{"formula": "a shorted capacitor of wurtzite Al0.67Sc0.33N (0001) between W(110) electrodes", "case": "8 cation planes thick, ordered alloy with zigzag chains of the rarer cation, bcc W strained to fit the film, abrupt single-domain model, with 1/3 N removed for each outermost cation at its top interface, polarized toward the top interface", "xc": "LDA on r²SCAN+rVV10 geometries", "remark": "not checked against measurements", "out-of-plane E-field in the film (negative if depolarizing) [MV/cm]": 0.7}
{"formula": "MFM capacitor at V = 0 (film: Pca21 Hf0.5Zr0.5O2 (001), both electrodes: TiN (111) with Ti termination)", "case": "thickness: 10 cation planes, alloy: ordered, electrodes: TiN (B1) strained to the film, model: abrupt single-domain, P reference: cubic fluorite", "xc": "TASK on r²SCAN+rVV10 geometries", "remark": "not checked against measurements; the film became distorted at an interface", "out-of-plane E-field in the film (negative if depolarizing) [MV/cm]": -2.7}
{"formula": "(111)-oriented polar orthorhombic ZrO2 (space group Pca2_1) between short-circuited (0001)-oriented ruthenium electrodes", "case": "6 cation planes thick, hcp Ru strained to fit the film, abrupt single-domain model, polarization counted from cubic fluorite, with 1/2 O removed and 1/2 N added for each outermost cation at its top interface, polarized away from the top interface", "xc": "RPBE on r²SCAN+rVV10 geometries", "remark": "not checked against measurements", "out-of-plane E-field in the film (negative if depolarizing) [MV/cm]": 1.9}
{"formula": "(001)-oriented polar orthorhombic Hf0.5Zr0.5O2 film (space group Pca2_1) between two short-circuited RuAl(110) electrodes", "case": "8 cation planes thick, ordered alloy, CsCl-type RuAl strained to the film, abrupt single-domain model, polarization referenced to cubic fluorite, 1/2 F added per outermost cation at the top interface, P pointing away from the top interface", "xc": "LDA on r²SCAN+rVV10 geometries", "remark": "not checked against measurements", "out-of-plane E-field in the film (negative if depolarizing) [MV/cm]": 0.9}
{"formula": "a shorted capacitor of polar (Pca21) Hf0.5Zr0.5O2 (001) between O-ended IrO2(100) electrodes", "case": "8 cation planes thick, ordered alloy, rutile IrO2 strained to fit the film, abrupt single-domain model, polarization counted from cubic fluorite, with 1/2 N added for each outermost cation at its top interface, polarized toward the top interface", "xc": "RPBE on r²SCAN+rVV10 geometries", "remark": "not checked against measurements", "out-of-plane E-field in the film (negative if depolarizing) [MV/cm]": -4.1}
{"formula": "(001)-oriented polar orthorhombic Hf0.5Zr0.5O2 (space group Pca2_1) between short-circuited (110)-oriented tungsten electrodes", "case": "t = 8 cation layers, ordered alloy, bcc W strained to film, monodomain, abrupt interfaces, P = 0 for cubic fluorite, +1/6 O per outermost cation at top interface, P up (toward top)", "xc": "PBEsol on r²SCAN+rVV10 geometries", "remark": "not checked against measurements", "out-of-plane E-field in the film (negative if depolarizing) [MV/cm]": 2.3}
{"formula": "(001)-oriented polar orthorhombic Hf0.5Zr0.5O2 film (space group Pca2_1) between two short-circuited NbN(110) electrodes", "case": "thickness: 8 cation planes, alloy: ordered, electrodes: NbN (B1) strained to the film, model: abrupt single-domain, P reference: cubic fluorite", "xc": "RPBE on r²SCAN+rVV10 geometries", "remark": "not checked against measurements", "out-of-plane E-field in the film (negative if depolarizing) [MV/cm]": -8.1}
{"formula": "hexagonal wurtzite Al0.86Sc0.14N(0001) slab between the N-terminated (111) surfaces of two TaN electrodes shorted together", "case": "monodomain ordered-alloy ferroelectric (zigzag minority-cation chains) 8 cation layers thick, B1 TaN constrained to its in-plane lattice, abrupt interfaces", "xc": "r²SCAN+rVV10", "remark": "not checked against measurements; an electrode reconstructed", "out-of-plane E-field in the film (negative if depolarizing) [MV/cm]": -0.3}